Within HSE06 on r²SCAN geometries, an In atom (bonded to 6 O; to 5 O without the defect; 3.56 Å from the defect) at an O vacancy holding two H (charge 0; as two H on metals; the missing O was bonded to 1 In and 3 Zn; nearest metals Zn at 2.0 Å, Zn at 2.1 Å, In at 2.4 Å, Zn at 2.6 Å and Zn at 2.6 Å) in amorphous ternary oxide containing indium and zinc in a mole ratio of 1 to 5 (remark: such values missed their lab check, which had only other elements; a learned potential made the glass) is found to have a ¹¹⁵In quadrupolar coupling constant C_Q of 234 MHz.